## amorphous GaZnO_x (Ga/Zn = 1/1), O atom (neighbours Ga at 1.88 Å (which has 4 O), Zn at 1.95 Å (4 O), Zn at 2.08 Å (4 O), Zn at 2.14 Å (4 O); 2.4 Å from the defect) at interstitial H (charge -1; as H on metal; nearest metals Zn at 1.6 Å, Zn at 1.8 Å, Ga at 3.1 Å, Ga at 3.1 Å and Zn at 3.3 Å)
r²SCAN results
remark: not checked against measurements; a learned potential made the glass; usually not the lowest form at this charge; without the cell's charged background, about 0.2 eV higher per unit of positive charge; with the core hole its sign may differ
O 1s binding energy shift in the initial-state approximation, relative to the O mean in the pristine film: -0.36 eV
initial-state contribution to the O 1s binding energy shift, referenced to the same atom with no defect present: -0.75 eV

## an extra Ni atom in amorphous SiO2 with one OH group to six Si, charge -1, Fermi level at mid-gap, mean over cells' lowest sites
HSE06 on r²SCAN geometries results
remark: not checked against measurements; the glass is a bond-switching model; the glass settled further in some cells
dissolution energy with respect to a free Ni atom: 0.44 eV

## single C atom inserted into amorphous Ti₄₂C₁₇N₄₁, avg. across cells
r²SCAN on a learned potential's geometries results
remark: a learned potential made the glass; too high, as those sites weren't relaxed in DFT
median of E_site − E_min over the other sites: 2.88 eV

## Co (P6₃/mmc), fully relaxed (0001)[11̄00] shear deformation
PBEsol results
lowest phonon frequency at 8.8% shear strain (small-supercell wavevectors, translational modes excluded, negative if imaginary): 1.66 THz